First-principles data

Compound & Symmetry & System & Theory & Remark & Result \\
\hline
Fe2P-type Pd$_{2}$Si & - & 2.5 GPa & rev-vdW-DF2 & - & electronic DOS in a window of about ±0.2 eV centered on the Fermi energy 0.229 states/eV per atom \\
Au-Li compound AuLi$_{3}$ & P4/mmm & - & GGA-PBEsol & doubtful & electronic DOS in a window of about ±0.2 eV centered on the Fermi energy 0.338 states/eV per atom; mean Fermi velocity ⟨v$_{F}$⟩ 8.287 10⁵ m/s \\
chromium molybdenum nitride (Cr$_{4}$MoN$_{5}$) & R$\bar{3}$m & - & GGA-PBEsol & doubtful & electronic DOS in a window of about ±0.2 eV centered on the Fermi energy 0.907 states/eV per atom \\
hcp Ag & P63/mmc & - & GGA-PBE & - & electronic DOS in a window of about ±0.2 eV centered on the Fermi energy 0.289 states/eV per atom; mean Fermi velocity ⟨v$_{F}$⟩ 13.43 10⁵ m/s \\